SrGaSn5 (Cmc2_1, no. 36) by PET-MAD, harmonic, on a structure that the potential relaxed and DFT didn't → lowest zone-center optical phonon frequency (MLIP, imaginary shown as negative) 28 cm-1, ML-potential frequency of the top Gamma-point phonon excluding the LO shift 214 cm-1, minimum phonon frequency over cell-doubling q-points with a machine-learned interatomic potential (negative values denote imaginary frequencies) 18 cm-1, MLIP minimum phonon frequency ω_min (negative if imaginary, otherwise 0) 0 cm-1, maximum phonon frequency (machine-learning potential) 214 cm-1, mean phonon frequency ⟨ω⟩ (MLIP) 111 cm-1
SrCuS2O6 (P2_1, no. 4) by PET-OMat, harmonic, on a structure that the potential relaxed and DFT didn't → lowest zone-center optical phonon frequency (MLIP, imaginary shown as negative) 21 cm-1, ML-potential frequency of the top Gamma-point phonon excluding the LO shift 1167 cm-1, minimum phonon frequency over cell-doubling q-points with a machine-learned interatomic potential (negative values denote imaginary frequencies) 11 cm-1, MLIP minimum phonon frequency ω_min (negative if imaginary, otherwise 0) 0 cm-1, maximum phonon frequency (machine-learning potential) 1167 cm-1, mean phonon frequency ⟨ω⟩ (MLIP) 418 cm-1
Si2Se3 (C2/m, no. 12) by PET-MAD, harmonic, on a structure that the potential relaxed and DFT didn't → lowest zone-center optical phonon frequency (MLIP, imaginary shown as negative) 40 cm-1, ML-potential frequency of the top Gamma-point phonon excluding the LO shift 519 cm-1, minimum phonon frequency over cell-doubling q-points with a machine-learned interatomic potential (negative values denote imaginary frequencies) 17 cm-1, MLIP minimum phonon frequency ω_min (negative if imaginary, otherwise 0) 0 cm-1, maximum phonon frequency (machine-learning potential) 519 cm-1, mean phonon frequency ⟨ω⟩ (MLIP) 224 cm-1
MgFeGa (Cmcm, no. 63) by PET-OMat, harmonic, on a structure that the potential relaxed and DFT didn't → lowest zone-center optical phonon frequency (MLIP, imaginary shown as negative) 83 cm-1, ML-potential frequency of the top Gamma-point phonon excluding the LO shift 300 cm-1, minimum phonon frequency over cell-doubling q-points with a machine-learned interatomic potential (negative values denote imaginary frequencies) 52 cm-1, MLIP minimum phonon frequency ω_min (negative if imaginary, otherwise 0) 0 cm-1, maximum phonon frequency (machine-learning potential) 300 cm-1, mean phonon frequency ⟨ω⟩ (MLIP) 179 cm-1
LaYMo2N6 (C2/c, no. 15) by PET-MAD, harmonic, on a structure that the potential relaxed and DFT didn't → lowest zone-center optical phonon frequency (MLIP, imaginary shown as negative) 55 cm-1, ML-potential frequency of the top Gamma-point phonon excluding the LO shift 945 cm-1, minimum phonon frequency over cell-doubling q-points with a machine-learned interatomic potential (negative values denote imaginary frequencies) 47 cm-1, MLIP minimum phonon frequency ω_min (negative if imaginary, otherwise 0) 0 cm-1, maximum phonon frequency (machine-learning potential) 959 cm-1, mean phonon frequency ⟨ω⟩ (MLIP) 365 cm-1
GaTiO3 (P-31m) by PET-MAD, harmonic, on a structure that the potential relaxed and DFT didn't → lowest zone-center optical phonon frequency (MLIP, imaginary shown as negative) -50 cm-1, ML-potential frequency of the top Gamma-point phonon excluding the LO shift 756 cm-1, minimum phonon frequency over cell-doubling q-points with a machine-learned interatomic potential (negative values denote imaginary frequencies) -50 cm-1, MLIP minimum phonon frequency ω_min (negative if imaginary, otherwise 0) -50 cm-1, maximum phonon frequency (machine-learning potential) 772 cm-1
LiAlHO (Cm) by PET-MAD, harmonic, on a structure that the potential relaxed and DFT didn't → lowest zone-center optical phonon frequency (MLIP, imaginary shown as negative) 36 cm-1, ML-potential frequency of the top Gamma-point phonon excluding the LO shift 1578 cm-1, minimum phonon frequency over cell-doubling q-points with a machine-learned interatomic potential (negative values denote imaginary frequencies) 14 cm-1, MLIP minimum phonon frequency ω_min (negative if imaginary, otherwise 0) 0 cm-1, maximum phonon frequency (machine-learning potential) 1578 cm-1, mean phonon frequency ⟨ω⟩ (MLIP) 556 cm-1
Cu3SF (P31c, no. 159) by PET-MAD, harmonic, on a structure that the potential relaxed and DFT didn't → lowest zone-center optical phonon frequency (MLIP, imaginary shown as negative) 58 cm-1, ML-potential frequency of the top Gamma-point phonon excluding the LO shift 375 cm-1, minimum phonon frequency over cell-doubling q-points with a machine-learned interatomic potential (negative values denote imaginary frequencies) 42 cm-1, MLIP minimum phonon frequency ω_min (negative if imaginary, otherwise 0) 0 cm-1, maximum phonon frequency (machine-learning potential) 375 cm-1, mean phonon frequency ⟨ω⟩ (MLIP) 185 cm-1
Ca2Y2O5 (Pbam, no. 55) by PET-MAD, harmonic, on a structure that the potential relaxed and DFT didn't → lowest zone-center optical phonon frequency (MLIP, imaginary shown as negative) 36 cm-1, ML-potential frequency of the top Gamma-point phonon excluding the LO shift 615 cm-1, minimum phonon frequency over cell-doubling q-points with a machine-learned interatomic potential (negative values denote imaginary frequencies) 22 cm-1, MLIP minimum phonon frequency ω_min (negative if imaginary, otherwise 0) 0 cm-1, maximum phonon frequency (machine-learning potential) 632 cm-1, mean phonon frequency ⟨ω⟩ (MLIP) 297 cm-1
BiSi2O4 (C2, no. 5) by PET-OMat, harmonic, on a structure that the potential relaxed and DFT didn't → lowest zone-center optical phonon frequency (MLIP, imaginary shown as negative) -3 cm-1, ML-potential frequency of the top Gamma-point phonon excluding the LO shift 1200 cm-1, minimum phonon frequency over cell-doubling q-points with a machine-learned interatomic potential (negative values denote imaginary frequencies) -2 cm-1, maximum phonon frequency (machine-learning potential) 1200 cm-1
LaTa2NbN6 (Cm, no. 8) by PET-MAD, harmonic, on a structure that the potential relaxed and DFT didn't → lowest zone-center optical phonon frequency (MLIP, imaginary shown as negative) 33 cm-1, ML-potential frequency of the top Gamma-point phonon excluding the LO shift 881 cm-1, minimum phonon frequency over cell-doubling q-points with a machine-learned interatomic potential (negative values denote imaginary frequencies) 21 cm-1, MLIP minimum phonon frequency ω_min (negative if imaginary, otherwise 0) 0 cm-1, maximum phonon frequency (machine-learning potential) 923 cm-1, mean phonon frequency ⟨ω⟩ (MLIP) 355 cm-1
Cu2ScAlO4 (P3) by PET-MAD, harmonic, on a structure that the potential relaxed and DFT didn't → lowest zone-center optical phonon frequency (MLIP, imaginary shown as negative) 17 cm-1, ML-potential frequency of the top Gamma-point phonon excluding the LO shift 833 cm-1, minimum phonon frequency over cell-doubling q-points with a machine-learned interatomic potential (negative values denote imaginary frequencies) 8 cm-1, MLIP minimum phonon frequency ω_min (negative if imaginary, otherwise 0) 0 cm-1, maximum phonon frequency (machine-learning potential) 833 cm-1, mean phonon frequency ⟨ω⟩ (MLIP) 370 cm-1
NiRh2Sb3 (P63/mmc) by PET-MAD, harmonic, on a structure that the potential relaxed and DFT didn't → lowest zone-center optical phonon frequency (MLIP, imaginary shown as negative) 46 cm-1, ML-potential frequency of the top Gamma-point phonon excluding the LO shift 237 cm-1, minimum phonon frequency over cell-doubling q-points with a machine-learned interatomic potential (negative values denote imaginary frequencies) 26 cm-1, MLIP minimum phonon frequency ω_min (negative if imaginary, otherwise 0) 0 cm-1, maximum phonon frequency (machine-learning potential) 243 cm-1, mean phonon frequency ⟨ω⟩ (MLIP) 137 cm-1
Zn3InSi (Amm2, no. 38) by PET-MAD, harmonic, on a structure that the potential relaxed and DFT didn't → lowest zone-center optical phonon frequency (MLIP, imaginary shown as negative) -2 cm-1, ML-potential frequency of the top Gamma-point phonon excluding the LO shift 507 cm-1, minimum phonon frequency over cell-doubling q-points with a machine-learned interatomic potential (negative values denote imaginary frequencies) -21 cm-1, MLIP minimum phonon frequency ω_min (negative if imaginary, otherwise 0) -21 cm-1, maximum phonon frequency (machine-learning potential) 507 cm-1
Mg3NiSb (Pbam, no. 55) by PET-OMat, harmonic, on a structure that the potential relaxed and DFT didn't → lowest zone-center optical phonon frequency (MLIP, imaginary shown as negative) 39 cm-1, ML-potential frequency of the top Gamma-point phonon excluding the LO shift 295 cm-1, minimum phonon frequency over cell-doubling q-points with a machine-learned interatomic potential (negative values denote imaginary frequencies) 34 cm-1, MLIP minimum phonon frequency ω_min (negative if imaginary, otherwise 0) 0 cm-1, maximum phonon frequency (machine-learning potential) 295 cm-1, mean phonon frequency ⟨ω⟩ (MLIP) 166 cm-1
Ga4Ge3 (C2/m, no. 12) by PET-MAD, harmonic, on a structure that the potential relaxed and DFT didn't → lowest zone-center optical phonon frequency (MLIP, imaginary shown as negative) 15 cm-1, ML-potential frequency of the top Gamma-point phonon excluding the LO shift 298 cm-1, minimum phonon frequency over cell-doubling q-points with a machine-learned interatomic potential (negative values denote imaginary frequencies) 8 cm-1, MLIP minimum phonon frequency ω_min (negative if imaginary, otherwise 0) 0 cm-1, maximum phonon frequency (machine-learning potential) 298 cm-1, mean phonon frequency ⟨ω⟩ (MLIP) 154 cm-1